Ga3AlP4 (P-43m), Li on Al's site, an ordered alloy, with the pure elements as reservoirs by HSE06 hybrid DFT (remark: not converged with the cell's size; not checked against measurements) => E_f(q = -1, EF = E_VBM) 3.47 eV
bixbyite scandium oxide, P_O, under the most favourable growth conditions for the dopant, Δμ_P = 0 eV and Δμ_O = -4.17 eV relative to the elemental phases by r2SCAN with HSE06 band edges (remark: an unsure finite-size correction; not checked against measurements) => E_f(q = +7, EF = E_VBM) -11.73 eV, E_f(q = +6, EF = E_VBM) -9.70 eV
HfZrO4 (P-1), P on O's site, an ordered alloy, on the 2i site with 1 Hf + 2 Zr + 1 O neighbours at a mean 2.20 Å, with the pure elements as reservoirs by HSE06 hybrid DFT (remark: an unsure finite-size correction; not checked against measurements) => E_f(q = +7, EF = E_VBM) -10.68 eV
CuAu-ordered GaAlAs2 (P-4m2), interstitial Si, an ordered alloy, with the pure elements as reservoirs by HSE06 hybrid DFT (remark: a lower state may be missing; not checked against measurements) => E_f(q = -2, EF = E_VBM) 7.45 eV
YAG (YAG), Taᵢ, μi = μi(pure element) for every species by HSE06 hybrid DFT (remark: a lower state may be missing; a hybrid suits this metal reservoir poorly; not checked against measurements) => E_f(q = 0, EF = E_VBM) 10.46 eV
ordered inverse spinel zinc orthostannate (P4₁22, #91), Pt_Sn, under the most favourable growth conditions for the dopant, Δμ_Pt = 0 eV and Δμ_Sn = -3.41 eV relative to the elemental phases by r2SCAN with HSE06 band edges (remark: not checked against measurements) => E_f(q = +1, EF = E_VBM) -1.07 eV, E_f(q = 0, EF = E_VBM) 0.01 eV, defect formation energy E^f for a mid-gap Fermi level 0.01 eV
rhombohedral Sb2Te3 (R-3m), Rh on Sb's site, in the growth that favours it most, with chemical potentials relative to the elements of -1.4 eV for Rh and -0.27 eV for Sb by r2SCAN+rVV10 with HSE06 band edges (remark: an unsure finite-size correction; not checked against measurements) => E_f(q = 0, EF = E_VBM) 0.90 eV, defect formation energy E^f for a mid-gap Fermi level 0.90 eV
GaAl3P4 (P-43m), interstitial K, an ordered alloy, in the growth that favours it most, with chemical potentials relative to the elements of -0.66 eV for K by r2SCAN with HSE06 band edges + a hydrogenic model with r2SCAN's band mass (remark: a lower state may be missing; not checked against measurements) => E_f(q = 0, EF = E_VBM) 5.09 eV